Calculated properties

[rev-vdW-DF2] solid Ga(PMe3)Cl3, molecular crystal, space group P21/m, 2 formula units per primitive cell, hypothetical packing copied from the Al analogue (remark: this method missed its lab check on differences between like compounds; probably too high, as the crystal has no thermal expansion or disorder): ΔS_sub(298 K, 1 bar) = 209 J/(mol K)
[B2GP-PLYP-D3(BJ)//ωB97X-D3(BJ)] gas-phase dissociative ionization e⁻ + SbH2(SMe) → SbH2 + SMe⁺ + 2 e⁻ (remark: not checked against measurements): thermodynamic threshold (T = 0 K) = 11.47 eV
[PBE0-D3(BJ)//ωB97X-D3(BJ)] gaseous ZrCp(OH)3, name: (cyclopentadienyl)trihydroxozirconium (remark: not checked against measurements): vertical ionization potential = 8.95 eV, first adiabatic ionization energy = 8.15 eV
[B2GP-PLYP-D3(BJ)//ωB97X-D3(BJ)] the gas-phase dissociative electron attachment e⁻ + Mg(EtCp)2 → Mg(EtCp)⁻ + EtCp (remark: not checked against measurements): thermodynamic threshold (T = 0 K) = 2.47 eV
[r2SCAN-D4//ωB97X-D3(BJ)] gaseous GeMe2I, name: iododimethylgermanium (remark: not checked against measurements; probably a little low, as the bonds to iodine come out too short): E(neutral) − E(anion) with both at the neutral equilibrium geometry = 1.24 eV, vertical detachment energy of the anion = 2.60 eV
[r2SCAN] Ti-terminated rock-salt TiN(111)/fcc Al(111) interface, stack given from the bottom up, maximum strain 3%, parallel close-packed rows (remark: an idealized interface): interlayer spacing (between the lower TiN and the upper Al) = 2.24 Å, closest N–Al contact between the TiN below and the aluminum above = 3.81 Å, closest Ti–Al contact between the TiN below and the aluminum above = 2.80 Å
[r2SCAN] amorphous InGaZnO4 with a low mass density of 5.53 g cm⁻³, In atom (bonded to 6 O; 3.86 Å from the defect) at interstitial H (charge +1; as a hydroxyl; nearest metals Ga at 2.4 Å, Ga at 2.5 Å, In at 2.7 Å, Ga at 2.8 Å and In at 3.5 Å) (remark: such values missed their lab check, which had only other elements; a learned potential made the glass): QCC C_Q for In-115 = 157 MHz, quadrupole asymmetry parameter η = 0.75
[HSE06-D3(BJ)//r2SCAN+rVV10] a-SiO2 with a surface OH coverage of 4.1 per nm², Mo(CO)6 adsorbed on a full inhibitor layer of trimethoxy(propyl)silane (bound by Si(nPr)(OMe)3 + H* → SiC5H13O2* + CH4O; 2.8 per nm²), less one molecule per cell,, 1.45 nm² surface unit cell (remark: not checked against measurements; one patch of a glass that a learned potential made; the slab has a lower form): non-dissociative adsorption energy (negative if bound) = -0.75 eV
[r2SCAN+rVV10] Pca2₁ HfO2 with 6.25% Ti on the cation sites, (001) film, equibiaxial strain -3%, one SQS realization, cell contents Hf30Ti2O64: Ti effective coordination number = 6.4, average length of bonds to Ti = 2.013 Å, Hf effective coordination number = 6.8, average length of bonds to Hf = 2.105 Å, O effective coordination number = 3.4, average length of bonds to O = 2.095 Å
[RPBE//rev-vdW-DF2] splitting of SiClN(CH3)2* into N(CH3)2* and SiCl* on the silicon-terminated (021) face of ZrSi2 (c the shortest axis, b the longest): activation energy from the adsorbed reactant = 0.40 eV
[HSE06 on r2SCAN geometries] amorphous In-Ga-Zn oxide (In:Ga:Zn = 1:3:2), O atom (bonded to 1 In and 2 Ga; 1.85 Å from the defect) at interstitial H (charge -1; as a hydroxyl; nearest metals Zn at 2.3 Å, Ga at 2.4 Å, Ga at 2.4 Å, In at 2.8 Å and In at 3.2 Å) (remark: such values missed their lab check; a learned potential made the glass; metals trap two of the electrons, and in HSE06 such forms are almost never as stable as charge +1; includes a lasting rearrangement of the glass): ¹⁷O quadrupole coupling constant (C_Q) = 4.50 MHz
[ωB97X-D3(BJ)] gaseous GeCl2(OH)2, name: dichlorodihydroxygermane: Ge partial atomic charge (Hirshfeld) = 0.54 e, Hirshfeld charge per Cl atom = -0.14 e, Hirshfeld charge per hydroxo ligand = -0.13 e
[RPBE ΔSCF on r2SCAN+rVV10 geometries] 0.5 ML O(3-fold hollow)/Mo(110)-(2×1), Cl atom (bonded to Si, and to Mo of the surface) of intact adsorbed SiMe3Cl, surface concentration Γ = 0.89 nm⁻² (remark: its lab check passed, but had no case like this; at best metastable, as a reacted form is lower): binding energy Eb of the chlorine 2p3/2 level with respect to the Fermi energy after calibration to one experimental line = 199.73 eV
[PBEsol] Gd-substituted wurtzite GaN (33.3% cation-site substitution), (0001) film, +3% biaxial strain, one Ga32Gd16N48 SQS, single-domain (remark: not checked against measurements): elastic tensor component C11 = 197 GPa, elastic tensor component C12 = 99 GPa, elastic tensor component C13 = 98 GPa, elastic tensor component C33 = 192 GPa, elastic tensor component C44 = 67 GPa
[r2SCAN] cubic Cu (space group #225), substitutional Ru-Cl pair (both on Cu sites), 108-atom host supercell (remark: this method missed its lab check on indium's pairs in Cu and Ag; the interaction reaches far, so further shells and periodic images may matter): maximum binding energy among the configurations examined (attraction positive) = 0.078 eV
[DD-r2SCAN] monoclinic ZrO2 (space group P21/c), Se on O's site, in its lowest form at each charge (remark: not checked against measurements): defect relaxation volume for q = 0 = 3.9 Å³, rate of change of formation energy with (001) in-plane biaxial tensile strain at charge 0 = -349 meV/%, dE_f/dε (uniaxial stress ∥ [100], tensile ε > 0, q = 0) = -7 meV/%
[ωB97X-D3(BJ)] gaseous Nb(NH2)5⁻, doublet, anion of: pentaamidoniobium: Nb partial atomic charge (Hirshfeld) = 0.65 e, lowest Hirshfeld charge on a single amido ligand = -0.34 e, highest charge on a coordinated NH₂ group from Hirshfeld population analysis = -0.30 e, Hirshfeld spin population on the Nb atom = 0.82, lowest spin population (Hirshfeld) on an individual amido ligand = 0.00, maximum spin population on an individual amido ligand from Hirshfeld analysis = 0.04
[ωB97M-V//r2SCAN+rVV10] a-Al2O3 with a surface OH coverage of 7.2 per nm², reaction C2H5O* + H2 → EtOH + H* at a full inhibitor layer of ethanol (bound by EtOH + OH* → C2H5O* + H2O; 5.4 per nm²), 1.11 nm² surface unit cell (remark: r2SCAN+rVV10 missed its lab check on layers' densities and losses; one patch of a glass that a learned potential made; the reference surface relaxed to a lower form; the slab has a lower form): ΔE‡ (from the adsorbed state) = 1.67 eV, transition-state energy referenced to the reactants at infinite separation = 1.57 eV, reaction energy to the adsorbed products, relative to the separated reactants = 1.43 eV, ΔE, separated reactants → separated products = 2.12 eV, energy required to desorb the gaseous product = 0.69 eV
[ωB97M-V//ωB97X-D3(BJ)] H⁻ formation from gaseous GeH2(GeH3) by electron-induced ion-pair dissociation, leaving GeH(GeH3)⁺ (remark: not checked against measurements): thermodynamic threshold (T = 0 K) = 9.82 eV
[ωB97M-V with measured sublimation enthalpies and rev-vdW-DF2's formation energy of the solid] reaction MoF6(g) + 7/2 SiH4(g) → MoSi2(s) + 3/2 SiF4(g) + 7 H2(g) (remark: this method missed its lab check): change in enthalpy on reaction, ΔH, at 298 K = -10.39 eV
[r2SCAN + a Boltzmann size-effect model] cubic PtAg3 (space group #221), J ∥ [100] on (001), single crystal, Fuchs-Sondheimer-type diffuse surfaces with p = 0 (remark: not checked against measurements; its bulk resistivity comes from a calculation that missed its lab check): ρ(295 K) of a square wire, w = h = 5 nm = 25.2 μΩ·cm, ρ(295 K) of a square wire, w = h = 10 nm = 13.8 μΩ·cm, ρ(295 K) of a square wire, w = h = 20 nm = 8.02 μΩ·cm
[optB88-vdW//rev-vdW-DF2] reaction Ru(MeCp)* → Ru* + (MeCp)* on Ru(0001) (remark: the same calculation in rev-vdW-DF2 missed its lab check; DFT didn't follow the whole path): activation energy from the adsorbed reactant = 0.88 eV
[HSE06 on r2SCAN geometries] SiGe (F-43m) with a substitutional aluminum concentration of 1.5×10²¹ cm⁻³ (6.25% of the germanium sublattice), ordered-alloy model without spin-orbit coupling, periodic arrangement of neutral dopant atoms, undoped bulk r2SCAN cell dimensions (remark: this method missed its lab check): hole optical effective mass = 0.352 m_e, bare plasma energy = 2.39 eV
[rev-vdW-DF2//r2SCAN+rVV10] initially bare TiN(100), after replacing 1.4 N per nm² by O, removal of one surface atom as NO(g), 0.71 nm² cell (remark: not checked against measurements; an upper bound): energy cost of removal at the easiest site found, with any ligands abstracted from the surface = 9.72 eV
[r2SCAN-D4//ωB97X-D3(BJ)] vapor-phase GeCl3(NCO) splitting into neutral GeCl3 and NCO fragments (remark: not checked against measurements): ΔE_diss(0 K) = 3.68 eV
[PBEsol on HSE06 geometries] monoclinic HfO2, Al_Hf-N_O, charge +3, spin 1/2, on the O site with 3 Hf at a mean 2.08 Å, about C1 symmetry, nucleus: Hf with 7 O at 2.02 to 2.38 Å, 3.36 Å from the atom with the most spin: Voronoi spin population of the atom = 0.006 electrons
[r2SCAN + SOC + Boltzmann transport with a constant relaxation time] Nb4AlC3 (space group P63/mmc), r2SCAN structure (remark: the same calculation in r2SCAN missed its lab check on Hall coefficients for a constant mean free path; so anisotropic that a polycrystal's value can lie far from the mean): ordinary RH (B ∥ a, B → 0, 295 K) = -7.96 ×10⁻¹⁰ m³/C, low-field ordinary Hall coeff. (295 K, B ∥ c, n-type negative) = -3.86 ×10⁻¹⁰ m³/C, low-field ordinary Hall constant at 295 K, averaged over field directions (positive if hole-like) = -6.59 ×10⁻¹⁰ m³/C
[scalar-relativistic r2SCAN] an isolated pair of neutral Br and Ag atoms, lowest electronic state found, relative to the separate atoms (remark: not checked against measurements): V(r = 1.3 Å) = 44.47 eV, V(r = 1.4 Å) = 27.72 eV, V(r = 1.5 Å) = 16.81 eV, V(r = 1.6 Å) = 9.620 eV, V(r = 1.8 Å) = 1.767 eV, V(r = 2 Å) = -1.522 eV
[ωB97X-D3(BJ)] gaseous Ti(SiMe3)Cl3⁻, doublet, anion of: trichloro(trimethylsilyl)titanium: energy of zero-point vibrations = 3.114 eV
[ωB97M-V/SMD//B3LYP-D4] TS2 structure on the Si–O cleavage pathway of Si(OH)3-OSiF3 (a molecular model of SiO2) reacting with H3PO4 in water, 3 further explicit waters, etchant at 1 mol/L, associative path; at this point: Si-O breaks and H transfer: Si(central)–O(leaving) Wiberg index = 0.21, charge of the central Si in Knizia's intrinsic atomic orbital scheme = 1.92 e, IAO charge q(O) of the leaving atom = -1.03 e
[r2SCAN-D4//ωB97X-D3(BJ)] the gas-phase dissociative ionization e⁻ + GaH(OEt) → Ga(OEt)⁺ + H + 2 e⁻ (remark: not checked against measurements): thermodynamic threshold (T = 0 K) = 9.99 eV
[scalar-relativistic CCSD(T)] an isolated pair of neutral Ti and Zr atoms, lowest electronic state found, relative to the separate atoms (remark: not checked against measurements): V(r = 1.4 Å) = 15.69 eV, V(r = 1.5 Å) = 8.342 eV, V(r = 1.8 Å) = -0.414 eV